First-principles data

Pt₇MnGe₂(1 0 0) surface (I4/mmm), 3.9 Å thick layer by HSE06 → work function 4.92 eV
Mo₆WTa (P4/mmm) by r2SCAN+SOC → density of states within about 0.4 eV of the Fermi level 0.458 states/eV per atom
Pd₅Co(1 0 0) surface (Cmmm), 7.6 Å thick layer by PBEsol → surface energy 2.00 J/m2
Ga₃Co₂Mn(1 1 0) surface (P4/mmm), 3.9 Å thick layer by HSE06 → density of states within about 0.2 eV of the Fermi level 0.246 states/eV per atom, spin polarisation near the Fermi level -19.83 %, largest spin moment on one atom 4.168 μB
WPt3 (Pmmn) by optB86b-vdW → density of states within about 0.2 eV of the Fermi level 0.624 states/eV per atom
NbAlCa₂O₆ (P2₁/c), neutral oxygen self-interstitial, supercell size: 40 atoms by HSE06 → computed widest gap near the Fermi level 4.963 eV, computed gap between filled and empty levels 4.963 eV
ZnAuNb₄C₂ (P6̄m2), neutral vacancy on the zinc sublattice, supercell size: 32 atoms by r2SCAN → density of states within about 0.4 eV of the Fermi level 0.508 states/eV per atom
reidite (zirconium silicate) (I4₁/a), iridium atom occupying a silicon lattice site, dopant: Ir, 12.5% by DD-r2SCANH (remark: doubtful) → computed widest gap near the Fermi level 2.594 eV; vs experiment: undoped ZrSiO4 (amorphous): band gap = 6.0 eV
AlPrH₆(112̄0) surface (R3̄m), 12.6 Å thick layer by PBEsol → net magnetic moment 0.25 μB/atom
HfZr3Bi4 (Pmmn), neutral Hf-on-Zr antisite (next to 6 Bi, 2 Hf and 2 Zr), 32-atom cell, from the pure elements by r2SCAN+SOC (remark: doubtful: it includes the strain energy of another functional's geometry) → formation energy 0.44 eV
Cu₃Sr (C2/m), neutral nitrogen in an interstitial position, supercell size: 36 atoms by BEEF-vdW → density of states within about 0.4 eV of the Fermi level 0.425 states/eV per atom
W₇Ta (P4̄m2), zirconium atom occupying a tantalum lattice site, substituted fraction x = 1/4 by HSE06 → density of states within about 0.4 eV of the Fermi level 0.437 states/eV per atom